Computed values

CCSD(T)//PBE0-D3(BJ) run on gas-phase reaction Cu(NEt2) → Cu + NEt2 (remark: not checked against measurements; the program warned about an electronic state) finished: DH_298 (bond dissociation enthalpy) = 219.7 kJ/mol